Computed values

crystal	symmetry	case	method	remark	result
GaN(10-10):OH,H (one OH per top Ga, one H per top N) + 2.0 HF nm⁻²	-	removal of one surface atom as NH3(g), lateral cell area of 0.99 nm²	r2SCAN+rVV10	not checked against measurements; a rebuilt layer, which a real surface needn't reach; an upper bound	ΔE<sub>rem</sub> (minimum over sites found, any ligands supplied by the surface) 0.97 eV
amorphous oxide of Ga and Zn in the atomic ratio 1:5	-	H atom (of a hydroxyl; nearest O at 1.017 and 1.50 Å; its O has Zn at 2.02 Å (which has 4 O), Zn at 2.06 Å (4 O), Zn at 2.07 Å (2 O)) at interstitial H (charge -1; as a hydroxyl; nearest metals Zn at 2.5 Å, Zn at 2.5 Å, Zn at 2.6 Å, Zn at 2.6 Å and Zn at 2.9 Å)	LAK on r2SCAN geometries	such values missed their lab check, which had only other elements; a learned potential made the glass; it may ionize in a larger cell; metals trap two of the electrons, and in HSE06 such forms are almost never as stable as charge +1; includes a lasting rearrangement of the glass	nuclear quadrupole coupling constant C_Q of ²H 0.152 MHz; quadrupolar asymmetry 0.05
amorphous indium gallium zinc oxide (In:Ga:Zn = 3:1:2 in atomic ratio) with interstitial hydrogen	-	N = 168 atoms, sample 3	HSE06 (relaxed in HSE06) + transition-state theory with r2SCAN prefactors	a learned potential made the glass; the activation energy is too high, to judge by measurements; corrected for the glass's own relaxation	activation energy for defect diffusion (charge +1, 100–400 °C) 1.25 eV; log10 of the frequency factor D<sub>0</sub> for diffusion in cm²/s, charge +1, 100–400 °C -1.3
Ga<sub>2</sub>O<sub>3</sub> in the amorphous state	-	O atom (bonded to 3 Ga at 1.84 to 1.88 Å), defect-free, melt-quenched sample 7	r2SCAN with semicore states	such values missed their lab check; a learned potential made the glass	electric quadrupole coupling constant C_Q of the O-17 nucleus 5.74 MHz
tetragonal BaTiO3	P4mm	Mo on Ba's site	DD-RSH-CAM	the perfect host is probably unstable at 0 K; less sure for a partly filled d or f shell	double donor level (+1/+2) above E<sub>v</sub> 3.00 eV; double donor level (+1/+2) below E<sub>c</sub> 1.32 eV
cubic GaAs	-	Te replacing As neighboring the Ga vacancy (Te<sub>As</sub>–V<sub>Ga</sub>), charge 0, spin 1, about C3v symmetry, nucleus: Ga with 4 As at 2.45 to 2.48 Å, 2.46 Å from the atom with the most spin, mean of 6 alike	r2SCAN on HSE06 geometries	the ground state is unsure; probably depends on the cell's size; the isotropic part lacks core polarization; in a test radical the isotropic part was over 25% off the all-electron value	A<sub>iso</sub>(⁶⁹Ga) -8.04 MHz; ⁶⁹Ga anisotropic hyperfine parameter b (A∥ = a + 2b) 3.68 MHz
zinc-blende AlAs	F-43m	Al on As's site, net spin 0 μB at charge +4 and 1 μB at charge +3	hybrid DFT (HSE06)	one charge is never the lowest (negative U); such values missed their lab check	spectral width of the emission at T = 0 K (e⁻ capture, initial q = +4) 0.21 eV
hydroxylated monoclinic HfO2(-111), with 2.3 terminal OH and 2.3 bridging OH per nm²	-	Br atom (in Br2HHfO; bonded to Hf, and to Hf of the surface) of the adsorbed product of the step O-HfBr3* + H2O → O-HfBr2(OH)* + HBr (earlier: HfBr4 binds at O-H and loses Br as HBr), coverage 0.76 per nm²	HSE06 ΔSCF on r2SCAN+rVV10 geometries	its lab check passed, but had no case like this; the product may have lower forms	Br 3d5/2 binding energy (referenced to the vacuum level of the adsorbate-free surface, calibrated to one measured line) 73.93 eV
amorphous indium gallium zinc oxide with an atomic ratio of In:Ga:Zn = 5:1:3	-	O atom (bonded to 4 In; 3.99 Å from the defect) at interstitial H (charge -1; as a hydroxyl; nearest metals Zn at 2.6 Å, Zn at 2.6 Å, In at 2.6 Å, In at 2.6 Å and Ga at 2.7 Å)	HSE06 on r2SCAN geometries	such values missed their lab check; a learned potential made the glass; metals trap two of the electrons, and in HSE06 such forms are almost never as stable as charge +1; includes a lasting rearrangement of the glass	electric quadrupole coupling constant C_Q of the O-17 nucleus 2.62 MHz
InAs	F-43m	uniaxial tension along [100] superimposed on a constant hydrostatic pressure of 4 GPa, other stress components relaxed, stress and strain relative to the hydrostatic state	DFT (r2SCAN)	-	ΔV/V<sub>0</sub> at 15% tensile strain 4.0 %; ΔV/V<sub>0</sub> at 17.5% tensile strain 4.9 %; ΔV/V<sub>0</sub> at 20% tensile strain 5.8 %
uncovered TiN(100) surface	-	reaction SiH2Cl2 → SiH2Cl* + Cl* (dissociative adsorption), 1.16 nm² slab cell	r2SCAN+rVV10	-	zero-point energy correction to the adsorption energy before reaction 0.04 eV
polar Pca2₁ Hf<sub>0.5</sub>Zr<sub>0.5</sub>O<sub>2</sub> containing Be on 3.12% of cation sites together with compensating O-site vacancies on 1.56% of O sites	-	Zr<sub>16</sub>Hf<sub>15</sub>BeO<sub>63</sub> SQS (one configuration), (111) film strained biaxially by +2%, collective polarization reversal with role reversal of polar and spacer layers	DFT (PBEsol)	not checked against measurements; another path to the same state is lower	switching barrier E<sub>b</sub> 67.1 meV per formula unit